Compound, Space group, Method, Result
KNa3O2, Imma, MACE-MPA-0 (machine-learned potential), shear modulus (Hill average) 15.61 GPa; Young's modulus (Hill average) 39.94 GPa; highest zone-centre vibration of the computed cell 344.1 cm⁻¹; energy of mixing from K2O and Na2O in the P42/mnm structure 19.64 meV/atom; Poisson's ratio (Hill average) 0.279; longitudinal speed of sound in a polycrystal 5.031 km/s
KLaHf2O6, C2/m, PBEsol, shear modulus (Hill average) 35.54 GPa; Young's modulus (Hill average) 94.29 GPa; Poisson's ratio (Hill average) 0.327; longitudinal speed of sound in a polycrystal 4.931 km/s; transverse speed of sound in a polycrystal 2.503 km/s; elastic Debye temperature 316.0 K